Within optB86b-vdW, a freestanding sheet of monoclinic HfSnSe4 (space group #12) (1-layer-thick film) is found to have a work function of 6.0 eV.

orthorhombic HfZrSi4 (100) (space group #51) (3.7 Å thick film) was studied in DFT (PBE), where its work function equals 4.2 eV.